DFT results

[RPBE on r2SCAN+rVV10 geometries] a shorted capacitor of polar (Pca21) Hf0.5Zr0.5O2 (001) on Ti-ended TiN(111) and under W(110), 8 cation planes thick, ordered alloy, rock-salt TiN and bcc W strained to fit the film, abrupt single-domain model, polarization counted from cubic fluorite (remark: not checked against measurements; such voltages were far off in lab checks, mostly with the wrong sign): built-in voltage (top electron barrier minus bottom, at zero displacement field) = 0.92 V
[PBEsol on r2SCAN+rVV10 geometries] T-phase (P4mm) PbZr0.5Ti0.5O3 (001) layer between two grounded Ni (001) contacts, 16 cation planes thick, ending in (Zr,Ti)O2 below and PbO above, ordered alloy, fcc Ni strained to fit the film, single domain (remark: not checked against measurements; an interface reacted; carriers spilled into the film in r2SCAN+rVV10, so barriers and fields reflect a pinned band edge, not the interface; such voltages were far off in lab checks, mostly with the wrong sign): built-in voltage (top electron barrier minus bottom, at zero displacement field) = 0.43 V
[LDA on r2SCAN+rVV10 geometries] a shorted capacitor of polar (Pca21) ZrO2 (001) between W(110) electrodes, 8 cation planes thick, bcc W strained to fit the film, abrupt single-domain model, polarization counted from cubic fluorite, with 1/2 O removed and 1/2 N added for each outermost cation at its top interface (remark: not checked against measurements; such voltages were far off in lab checks, mostly with the wrong sign): built-in voltage (top electron barrier minus bottom, at zero displacement field) = -0.28 V
[PBEsol on r2SCAN+rVV10 geometries] MFM capacitor at V = 0 (film: Pca21 Hf0.5Zr0.5O2 (001), both electrodes: W (110)), 8 cation planes thick, ordered alloy, bcc W strained to fit the film, abrupt single-domain model, polarization counted from cubic fluorite, with Mo in place of all the outermost cations and 1 O added for each outermost cation at its top interface (remark: not checked against measurements; sensitive to spin; such voltages were far off in lab checks, mostly with the wrong sign): built-in voltage (top electron barrier minus bottom, at zero displacement field) = 0.35 V
[r2SCAN+rVV10] wurtzite-phase Al0.67Sc0.33N(0001) layer between two platinum (111) contacts held at the same potential, 8 cation planes thick, ordered alloy with zigzag chains of the rarer cation, fcc Pt strained to fit the film, abrupt single-domain model, with 1 N removed and 1 O added for each outermost cation at its top interface (remark: not checked against measurements; a band edge is near the Fermi level in r2SCAN+rVV10, so carriers may spill into the film; such voltages were far off in lab checks, mostly with the wrong sign): built-in voltage (top electron barrier minus bottom, at zero displacement field) = -1.11 V
[LDA on r2SCAN+rVV10 geometries] Pca2_1 Hf0.5Zr0.5O2(001) ferroelectric capacitor with RuAl(110) top and bottom electrodes in short circuit, 8 cation planes thick, ordered alloy, CsCl-type RuAl strained to fit the film, abrupt single-domain model, polarization counted from cubic fluorite, with 1/2 O added for each outermost cation at its top interface (remark: not checked against measurements; such voltages were far off in lab checks, mostly with the wrong sign): built-in voltage (top electron barrier minus bottom, at zero displacement field) = 0.01 V
[TASK on r2SCAN+rVV10 geometries] short-circuited Ir/o-Hf0.5Zr0.5O2/Ir heterostructure (polar Pca2_1 phase, all layers (111)-oriented), 6 cation planes thick, ordered alloy, fcc Ir strained to fit the film, abrupt single-domain model, polarization counted from cubic fluorite, with 1/2 N added for each outermost cation at its top interface (remark: not checked against measurements; such voltages were far off in lab checks, mostly with the wrong sign): built-in voltage (top electron barrier minus bottom, at zero displacement field) = 0.41 V
[RPBE on r2SCAN+rVV10 geometries] ferroelectric Pca2_1 HfO2(001) film sandwiched between Ti-terminated TiN(111) electrodes under short-circuit conditions, 8 cation planes thick, rock-salt TiN strained to fit the film, abrupt single-domain model, polarization counted from cubic fluorite, with 1/2 O removed for each outermost cation at its top interface (remark: not checked against measurements; electrons in the film probably pin an interface's barrier; such voltages were far off in lab checks, mostly with the wrong sign): built-in voltage (top electron barrier minus bottom, at zero displacement field) = -0.34 V
[TASK on r2SCAN+rVV10 geometries] shorted capacitor of polar (Pca21) Hf0.5Zr0.5O2 (001) on Ti-ended TiN(111) and under RuAl(110), 8 cation planes thick, ordered alloy, rock-salt TiN and CsCl-type RuAl strained to fit the film, abrupt single-domain model, polarization counted from cubic fluorite (remark: not checked against measurements; such voltages were far off in lab checks, mostly with the wrong sign): built-in voltage (top electron barrier minus bottom, at zero displacement field) = 1.16 V
[PBEsol on r2SCAN+rVV10 geometries] wurtzite-structured AlN(0001) thin film with ruthenium (0001) top and bottom electrodes shorted together, 8 cation planes thick, hcp Ru strained to fit the film, abrupt single-domain model, with 1 N added for each outermost cation at its top interface (remark: not checked against measurements; such voltages were far off in lab checks, mostly with the wrong sign): built-in voltage (top electron barrier minus bottom, at zero displacement field) = 0.08 V
[PBEsol on r2SCAN+rVV10 geometries] a shorted capacitor of tetragonal (P4mm) PbZr0.5Ti0.5O3 (001) between Au(001) electrodes, 16 cation planes thick, ending in (Zr,Ti)O2 below and PbO above, ordered alloy, fcc Au strained to fit the film, abrupt single-domain model (remark: not checked against measurements; sensitive to the k-mesh; such voltages were far off in lab checks, mostly with the wrong sign): built-in voltage (top electron barrier minus bottom, at zero displacement field) = 0.33 V
[r2SCAN+rVV10] MFM capacitor at V = 0 (film: Pca21 Hf0.5Zr0.5O2 (111), both electrodes: Ru (0001)), 6 cation planes thick, ordered alloy, hcp Ru strained to fit the film, abrupt single-domain model, polarization counted from cubic fluorite, with Nb in place of the metal of the electrode's first plane at its top interface (remark: not checked against measurements; such voltages were far off in lab checks, mostly with the wrong sign): built-in voltage (top electron barrier minus bottom, at zero displacement field) = -0.72 V
[RPBE on r2SCAN+rVV10 geometries] a shorted capacitor of polar (Pca21) Hf0.5Zr0.5O2 (111) between Pt(111) electrodes, 6 cation planes thick, ordered alloy, fcc Pt strained to fit the film, abrupt single-domain model, polarization counted from cubic fluorite, with 1/2 H added for each outermost cation at its top interface (remark: not checked against measurements; an electrode reconstructed; such voltages were far off in lab checks, mostly with the wrong sign): built-in voltage (top electron barrier minus bottom, at zero displacement field) = -0.23 V
[TASK on r2SCAN+rVV10 geometries] wurtzite-type Al0.67Sc0.33N(0001) capacitor with Ti-terminated TiN(111) electrodes at zero bias, 8 cation planes thick, ordered alloy with zigzag chains of the rarer cation, rock-salt TiN strained to fit the film, abrupt single-domain model, with Hf in place of all the outermost cations at its top interface (remark: not checked against measurements; the electrode is strained by up to 5.6%; such voltages were far off in lab checks, mostly with the wrong sign): built-in voltage (top electron barrier minus bottom, at zero displacement field) = -0.27 V
[RPBE on r2SCAN+rVV10 geometries] a shorted capacitor of polar (Pca21) ZrO2 (111) between Ru(0001) electrodes, 6 cation planes thick, hcp Ru strained to fit the film, abrupt single-domain model, polarization counted from cubic fluorite, with 1/2 N added for each outermost cation at its top interface (remark: not checked against measurements; such voltages were far off in lab checks, mostly with the wrong sign): built-in voltage (top electron barrier minus bottom, at zero displacement field) = 0.15 V
[RPBE on r2SCAN+rVV10 geometries] MFM capacitor at V = 0 (film: Pca21 HfO2 (001), both electrodes: Mo (110)), 8 cation planes thick, bcc Mo strained to fit the film, abrupt single-domain model, polarization counted from cubic fluorite, with 1/2 O removed and 1/2 N added for each outermost cation at its top interface (remark: not checked against measurements; such voltages were far off in lab checks, mostly with the wrong sign): built-in voltage (top electron barrier minus bottom, at zero displacement field) = -0.26 V